Al4V2O9 [P-3c1] by r2SCAN+U+rVV10 -> formation energy -3.07 eV/atom
Ge2Mo2O7 [C2/m] by r2SCAN+U -> computed least direct gap 3.26 eV
nickel carbide [R-3c] by r²SCAN -> volume 9.6 Å³/atom
ordered ZnTe0.2Se0.8 [I-4] by G0W0 with spin-orbit coupling -> computed band gap 2.48 eV
ordered In0.75Al0.25N [Cm] by AFQMC on cohesion (against r2SCAN) -> correction by AFQMC to the cohesive energy 0.12 eV per atom
Ti6Ga2C [P4/mmm] by r²SCAN -> largest atomic moment 0.71 μB, magnetisation 0.00 T, size of the spin polarisation at Fermi level 0.00 %, lead of parallel spins over the best other order -25 meV per magnetic atom
Mg14AlBi [P-6m2] by LDA -> bulk modulus 43 GPa
Pd6Au5Ge [Immm], (100) face by r²SCAN -> surface energy 1.24 J/m2
rock-salt potassium fluoride by r²SCAN -> shear modulus 18 GPa, Young's modulus 46 GPa [expt.: shear modulus 16 GPa, Young's modulus 41 GPa]
CaPd3P2 [C2/m], (20-1) surface by r²SCAN -> work function 4.14 eV
Zn3Ta2O8 [C2/c] by r²SCAN -> magnetic moment 0.00 μB/atom
ordered Cs0.5Li0.5Br [P4/nmm] by the RPA on the volume (on r2SCAN's orbitals) -> volume by the RPA 32.01 Å³ per atom